{"compound": "VSiAs", "space_group": "Pnma", "method": "DFT-PBEsol", "bulk modulus [GPa]": 159}
{"compound": "RbMnZnAs2", "space_group": "Pnma", "method": "DFT-r2SCAN", "density [g/cm³]": 5.05, "energy above competing phases [meV/atom]": 117, "cohesive energy [eV/atom]": 2.67, "states at Fermi level [per eV per atom]": 0.32}